First-principles data

Q: What does r2SCAN+U give for Mg31NiO32 (space group Pm-3m)?
A: The magnetisation is 0.039 T.

Q: What does r²SCAN give for EuBe2P2 (space group P-3m1)?
A: The unscreened plasma energy of free electrons is 1.61 eV, the least unscreened plasma energy over polarisations is 0.86 eV, the lowest plasmon is 16.23 eV, the sunlight absorbed by an opaque piece is 70 %, the daylight through a 10 nm film is 47 % and the width of hyperbolic range is 0.00 eV.

Task: estimate the r²SCAN result for MnNi2Pd (space group P4/mmm).
Answer: resistivity times mean free path along worst axis 10.2 ×10⁻¹⁶ Ω m² and spin polarisation of current 53 %

Task: estimate the r²SCAN result for Ca3CuGa3Ge2 (space group P-62m).
Answer: mean Bader basin volume (Ca) 13.6 Å³, mean Bader basin volume (Cu) 19.2 Å³, mean Bader basin volume (Ga) 21.3 Å³ and mean Bader basin volume (Ge) 28.7 Å³